First-principles data

La2AlGe (Amm2), (001) surface by RPBE (remark: on the first side of (001), with the saddle 1.25 eV below the gas) -> dissociative adsorption barrier of gas-phase CO2 (RPBE) 0.00 eV
Fe3Pd4 (C2/m) by DFT (r2SCAN) -> maximum atomic magnetic moment μ_max 3.29 μB, μ0M 1.26 T, absolute value of the spin polarization at EF 55 %, energetic preference for ferromagnetism over the lowest-lying alternative ordering 20 meV per magnetic atom
Cu3AuIn4Te8 (P1) by r2SCAN+rVV10 -> flatness of the equilibrium crystal shape 1.05, area fraction of the dominant facet family in the Wulff shape 14 %, equilibrium morphology sphericity 0.924
NaGeAs (P6_3mc) by DFT (r2SCAN) -> enthalpy of formation -0.36 eV/atom
Y3VO6 (Cmc2_1) by r2SCAN+U -> bulk modulus B 145 GPa
NdNi2Sb2 (P4/nmm) by DFT (r2SCAN) -> ρ 8.49 g cm⁻³, energy relative to competing phases -1 meV atom⁻¹, total DOS at the Fermi energy 0.41 per eV per atom
Sc2AlH2(11-20) (P-3m1) by DFT (r2SCAN) -> E_surf 1.25 J m⁻²
Hg8Zn7BeS16 (P1) by r2SCANh -> enthalpy of formation -0.60 eV/atom